## ordered Sr0.5Ca0.5O [P-3m1], P-3m1-ordered, unlike-pair fraction 38%
HSE results
density: 4.336 g/cm³
mean distance to the nearest neighbour: 2.471 Å
lattice constant a: 3.427 Å
lattice constant c: 24.05 Å

## NaLaZr2O6 [P4/mmm]
r²SCAN results
density: 5.246 g/cm³
mean distance to the nearest neighbour: 2.216 Å
lattice constant a: 4.088 Å
lattice constant c: 8.339 Å
mean distance from the Zr site to its 6 nearest neighbours: 2.073 Å